Computed values

Q: What does r²SCAN give for a Ga atom (bonded to 5 O; to 6 O without the defect; 2.32 Å from the defect) at an O vacancy holding two H (charge 0; as two H on metals; the missing O was bonded to 2 In, 1 Ga and 1 Zn; nearest metals In at 2.1 Å, Zn at 2.2 Å, Ga at 2.3 Å, In at 2.6 Å and Zn at 3.0 Å) in amorphous-phase InGaZnO4 (remark: such values missed their lab check; a learned potential made the glass)?
A: The quadrupole coupling C_Q of ⁷¹Ga is 20.9 MHz and the field-gradient asymmetry η is 0.39.

Task: estimate the LAK on r²SCAN geometries result for a Ga atom (bonded to 4 O at 1.84 to 1.88 Å) (the higher in coupling of 2 such) in amorphous In-Ga-Zn oxide (In:Ga:Zn = 3:1:2) (defect-free, quenched sample 4) (remark: such values missed their lab check; a learned potential made the glass).
Answer: quadrupole coupling C_Q of ⁷¹Ga 9.8 MHz

Q: What does HSE06 on r²SCAN geometries give for a Ga atom (bonded to 5 O at 1.84 to 2.17 Å) in amorphous oxide of In and Ga in the atomic ratio 1:5 (defect-free, melt-quenched sample 1) (remark: such values missed their lab check; a learned potential made the glass; the sign means little, as η is near 1)?
A: The quadrupole coupling C_Q of ⁷¹Ga is -25.5 MHz.

Q: What does HSE06 on r²SCAN geometries give for a Ga atom (bonded to 4 O at 1.80 to 1.92 Å) in amorphous oxide of Ga and Zn in the atomic ratio 5:1 (defect-free, melt-quenched sample 1) (remark: such values missed their lab check; a learned potential made the glass)?
A: The quadrupole coupling C_Q of ⁷¹Ga is 17.3 MHz.

Task: estimate the LAK on r²SCAN geometries result for a Ga atom (bonded to 5 O at 1.80 to 2.07 Å) in amorphous oxide of In and Ga in the atomic ratio 2:1 (defect-free, melt-quenched sample 1) (remark: such values missed their lab check; a learned potential made the glass).
Answer: quadrupole coupling C_Q of ⁷¹Ga -16.3 MHz

Task: estimate the HSE06 on r²SCAN geometries result for a Ga atom (bonded to 4 O; 2.63 Å from the defect) at an O vacancy holding two H (charge +2; as one H on metal and a hydroxyl; the missing O was bonded to 3 Ga; nearest metals Ga at 1.8 Å, Ga at 1.9 Å, Ga at 2.2 Å, Ga at 2.8 Å and Ga at 2.9 Å) in amorphous-phase Ga2O3 (remark: such values missed their lab check; a learned potential made the glass).
Answer: quadrupole coupling C_Q of ⁷¹Ga 28.8 MHz

Q: What does r²SCAN give for a Ga atom (bonded to 4 O; 3.66 Å from the defect) at interstitial H (charge -1; as a hydroxyl; nearest metals In at 2.7 Å, In at 2.7 Å, In at 2.7 Å, Ga at 2.8 Å and In at 3.2 Å) in amorphous oxide of In and Ga in the atomic ratio 3:1 (remark: such values missed their lab check; a learned potential made the glass; metals trap two of the electrons, and in HSE06 such forms are almost never as stable as charge +1; includes a lasting rearrangement of the glass)?
A: The quadrupole coupling C_Q of ⁷¹Ga is -17.2 MHz and the field-gradient asymmetry η is 0.55.

Q: What does LAK on r²SCAN geometries give for a Ga atom (bonded to 4 O at 1.81 to 1.91 Å) in amorphous mixed oxide of indium, gallium and zinc in the atomic proportions 5:1:3 (defect-free, melt-quenched sample 2) (remark: such values missed their lab check; a learned potential made the glass)?
A: The quadrupole coupling C_Q of ⁷¹Ga is 19.8 MHz.

Q: What does r²SCAN give for a Ga atom (bonded to 4 O; 2.84 Å from the defect) at interstitial H (charge +1; as a hydroxyl; nearest metals Ga at 2.4 Å, Zn at 2.5 Å, Ga at 2.7 Å, Ga at 2.8 Å and Zn at 2.8 Å) in amorphous oxide of Ga and Zn in the atomic ratio 2:1 (remark: such values missed their lab check; a learned potential made the glass)?
A: The quadrupole coupling C_Q of ⁷¹Ga is -21.7 MHz and the field-gradient asymmetry η is 0.56.

Task: estimate the LAK on r²SCAN geometries result for a Ga atom (bonded to 4 O at 1.84 to 1.91 Å) in amorphous mixed oxide of indium, gallium and zinc in the atomic proportions 1:1:2 (defect-free, melt-quenched sample 3) (remark: such values missed their lab check; a learned potential made the glass; the sign means little, as η is near 1).
Answer: quadrupole coupling C_Q of ⁷¹Ga -11.5 MHz

Q: What does r²SCAN give for a Ga atom (bonded to 4 O; 2.85 Å from the defect) at interstitial H (charge -1; as H on metal; nearest metals Zn at 1.6 Å, In at 1.9 Å, Ga at 2.8 Å, In at 2.9 Å and In at 2.9 Å) in amorphous mixed oxide of indium, gallium and zinc in the atomic proportions 1:2:1 (remark: such values missed their lab check; a learned potential made the glass; usually not the lowest form at this charge)?
A: The quadrupole coupling C_Q of ⁷¹Ga is 10.0 MHz and the field-gradient asymmetry η is 0.75.

Q: What does HSE06 on r²SCAN geometries give for a Ga atom (bonded to 4 O at 1.82 to 1.88 Å) in amorphous In-Ga-Zn oxide (In:Ga:Zn = 2:1:2) (defect-free, quenched sample 4) (remark: such values missed their lab check; a learned potential made the glass; the sign means little, as η is near 1)?
A: The quadrupole coupling C_Q of ⁷¹Ga is -12.9 MHz.